{"formula": "Na3LiC4N4", "sg": "Pm", "xc": "GGA-PBEsol", "energy of mixing from LiCN and NaCN in the Pnma structure [meV/atom]": 6.317}
{"formula": "Sc₆Ru₅Sn", "sg": "C2/m", "case": "Lu_Sc defect (9-fold site), 1/12 substitution", "xc": "MS1", "density of states within about 0.4 eV of the Fermi level [states/eV per atom]": 0.413}
{"formula": "fergusonite lutetium orthoniobate", "sg": "C2/c", "case": "Sr_Lu defect, 1/4 substitution", "xc": "r²SCAN+D3(BJ)", "calculated widest gap near the Fermi level [eV]": 4.207, "calculated gap between filled and empty levels [eV]": 0.000}
{"formula": "MgB₂S₄ (100)", "sg": "I4/m", "case": "slab thickness = 13.5 Å", "xc": "PBEsol+D3(BJ)", "ionization potential [eV]": 6.10}
{"formula": "PbClI", "sg": "P4/nmm", "xc": "HISS+SOC", "calculated smallest direct gap [eV]": 2.992}
{"formula": "InGa₄AlSb₆", "sg": "Pm", "case": "In_Ga× defect (site 1 of 4), 24-atom cell, chemical potentials of the pure elements", "xc": "GGA-PBEsol", "formation energy [eV]": 0.17}
{"formula": "PtAu₈", "sg": "I4/mmm", "xc": "GGA-PBEsol", "bulk modulus [GPa]": 186}
{"formula": "Mn₂Bi₃ (10-11)", "sg": "R-3c", "case": "slab thickness = 8.5 Å", "xc": "HSE", "calculated band gap [eV]": 0.00}